Simulation summary

- AgCu2Al2In2 [Amm2]: HSE06 ΔE_f 0.07 eV per atom
- orthorhombic BaAsF [Cmcm, No. 63]: PET-MAD-S 1.6 (machine-learned potential) ΔE_f -2.62 eV per atom
- monoclinic CsRbK4Br6 [C2/m, No. 12]: PBEsol ΔE_f -1.87 eV per atom
- orthorhombic TiRu6Al5 [Cmmm, No. 65]: PET-MAD-S 1.6 (machine-learned potential) ΔE_f -0.75 eV per atom
- orthorhombic Co2Cu3AgAl4 [Amm2, No. 38]: PBEsol ΔE_f 0.11 eV per atom
- trigonal TiCr2O6 [P-31m, No. 162]: r²SCAN (remark: doubtful) ΔE_f -2.47 eV per atom
- tetragonal Cs3RbMg4P4 [I4mm, No. 107]: HSE06 ΔE_f -0.69 eV per atom
- V3W6Cr2 [C2/m]: r²SCAN ΔE_f 0.01 eV per atom